Calculated properties

| formula | symmetry | system | method | remark | result | expt. |
|---|---|---|---|---|---|---|
| tetragonal SrCuO2 | - | +0.8% biaxial strain in the (001) plane | HSE06 hybrid DFT | - | volume 13.4 Å³ per atom | - |
| lutetium orthovanadate | Cmcm | - | r2SCAN meta-GGA | - | static dielectric constant 11.3 | - |
| stannite-type Cu2CdSiTe4 | - | -3% uniaxial strain along [100] | DFT (PBEsol) | without LO-TO splitting | highest zone-center phonon frequency 352 cm⁻¹ | - |
| RbCdGaBr6 | P312 | - | DFT-LDA | - | calculated smallest direct gap 2.203 eV | - |
| BaLa2Ga3 | P4/mmm | - | DFT (PBEsol) | - | formation energy -0.47 eV per atom | - |
| AgCuGa2 | I4/mmm | - | r2SCAN+D3(BJ)-ATM | - | density of states within about 0.2 eV of the Fermi level 0.309 states/eV per atom; mean Fermi velocity 10.99 10⁵ m/s; Drude plasma energy (mean over directions) 9.321 eV; Drude plasma energy (in the basal plane) 9.621 eV; Drude plasma energy (along c) 8.691 eV; resistivity times mean free path, ρλ (mean over directions) 7.377 10⁻¹⁶ Ω m² | - |
| Pb2HgSnSe4 | R-3m | - | DFT (PBEsol) | without LO-TO splitting | highest zone-center phonon frequency 147 cm⁻¹ | - |
| Cs2TiF4Cl2 | C2/m | +1.6% biaxial strain in the (001) plane | DFT (PBEsol) | without LO-TO splitting | highest zone-center phonon frequency 585 cm⁻¹ | - |
| zirconium silicate | I-4m2 | - | RPA@r2SCAN | - | formation energy -3.06 eV per atom | ZrSiO4 (zircon, I41/amd): formation enthalpy -2033.4 kJ/mol (298 K) |
| MnGaGe | P4/nmm | - | r2SCAN meta-GGA | - | calculated band gap 0.00 eV | - |
| Ta4Nb2Mo5W | I4/mmm | - | DFT-LDA | doubtful: it includes the strain energy of another functional's geometry | formation energy -0.15 eV per atom | - |
| Hf3Se4Te2 | P-3m1 | - | r2SCAN+rVV10 | - | lowest optical phonon at the zone centre (negative if imaginary) 17.52 cm⁻¹ | - |
| LiNbO3-type zinc metastannate | - | - | HSE06+BSE | - | refractive index at 589 nm with excitons 2.099 | - |
| Zr6PtAl2 | P-62m | - | DFT (PBEsol) | - | volume 20.4 Å³ per atom | - |
| Ta2CrIr | P4/mmm | at 4 GPa | DFT (PBEsol) | - | lowest optical phonon at the zone centre (negative if imaginary) 111.7 cm⁻¹ | - |
| Cs2Sb2STe2Se | P1 | - | PET-OMAD-S (machine-learned potential) | - | lowest optical phonon at the zone centre (negative if imaginary) 17.85 cm⁻¹ | - |